Calculated properties

We ran r²SCAN on a (10-10) thin film of Zn6Zr2Sc (about 13 Å thick ({11-20} on the underlying hexagonal axes)) and found that its E_vac − EF is 4.5 eV. We ran vdW-DF2 on a (110)-oriented CoTa surface (Cmcm, no. 63) (12.7 Å film) (remark: doubtful: it includes the strain energy of another functional's geometry) and found that its surface energy is 2.1 J/m^2. We ran HSE06+D3(BJ) on neutral F in an interstitial position (F_i) in ReW2NbSe8 (Imm2, no. 44) (24-atom cell) and found that its calculated electronic gap between occupied and empty levels is 0.000 eV. When a neutral Te-on-Cd antisite (site 4 of 5) in Cd5ZnS3Te3 (Cm) (36-atom cell, from the pure elements) is calculated with r²SCAN, the E_form is 2.6 eV. When Cr8W (I4/mmm, no. 139) is calculated with PET-OMat-S (machine-learned potential), the cell volume per atom is 12 A^3/atom. When a neutral Si interstitial in In2SiO5 (P-1) (32-atom cell, from the pure elements) is calculated with r2SCAN+D3(BJ)-ATM, the E_form is 3.4 eV. We ran HSE06 on a neutral Mo vacancy (site 2 of 4) in Mo7Ag (C2/m) (32-atom cell) and found that its DOS within ~0.4 eV of EF is 0.550 states/eV per atom. We ran r²SCAN on a neutral Zr-on-I antisite defect (Zr_I) (3-fold site) in Zr6BI12 (R-3, no. 148) (38-atom cell, from the pure elements) and found that its E_form is 5.0 eV. We ran MACE-MPA-0 (machine-learned potential) on CaSr2P2O8 (R-3m, no. 166) and found that its formation energy per atom is -3.0 eV per atom. When the (100) surface of LaAuGaAl2 (Imm2) (4.3 Å film) is calculated with WC, the E_vac − EF is 3.9 eV. When a (10-10)-oriented Mo3V3Sb2 surface (R32, no. 155) (10.1 Å film) is calculated with r²SCAN, the surface energy is 2.1 J/m^2. When Sb substituting for Si (site 1 of 4) in SiO2 (P1) (1 in 16) is calculated with DD-r2SCANH (remark: doubtful), the calculated largest spacing between adjacent energy levels near the Fermi level is 5.579 eV. In experiments on undoped SiO2 (amorphous, fused silica), the band gap is 9.0 eV (298 K). When a (110)-oriented GaPtCoSc surface (F-43m, no. 216) (8.7 Å film) is calculated with PBEsol, the magnetic moment per atom is 0.0 μB/atom. When Zn10Au4RhIr (Cmmm, no. 65) is calculated with PBEsol, the cell volume per atom is 14 A^3/atom. When a Pb-for-Mg substitution (Pb_Mg) in UMgBa2O6 (Fm-3m, no. 225) (1 in 4) is calculated with HSE06 (remark: doubtful), the calculated largest spacing between adjacent energy levels near the Fermi level is 2.175 eV. We ran r²SCAN on a (010) film of TiNi5 (about 10 Å thick, with Au for the outermost Ni) and found that its E_vac − EF is 5.3 eV.